Calculated properties

crystal, symmetry, method, result, experiment
hexagonal O3 W1, P6mm, DFT-HSE06, computed band gap 3.7 eV, O3 W1 (P21/c): band gap = 2.7 eV (indirect)
rhombohedral In1 Mg2 O6 Sb1, R3, DFT-r2SCAN, density 5.65 g/cm³; energy above competing phases -3 meV/atom; cohesive energy 4.79 eV/atom, "In1 Mg2 O6 Sb1 (rhombohedral Mg3TeO6 type, R-3): density = 5.43 g/cm³ (X-ray density)"